According to r2SCAN+rVV10 with HSE06 band edges, a Bi12GeO20(110) (I23)/Lu2O3(110) (Ia-3) junction has a valence offset (film less substrate) of 0.585 eV and a conduction offset (film less substrate) of -1.76 eV.